At the DFT (r2SCAN) level, a near-interface Ge vacancy, SiO2 on relaxed (001) Si0.25Ge0.75 (2.1 angstroms inside the Si0.25Ge0.75 from interface 2, at a site with 2 Ge and 2 Si bonds) (remark: one site in one model; shallow levels aren't counted; the carrier is trapped on other atoms nearby) shows a stable charge with the Fermi level at the VBM of Si0.25Ge0.75 of -1 e and a stable charge with the Fermi level at the CBM of Si0.25Ge0.75 of -2 e.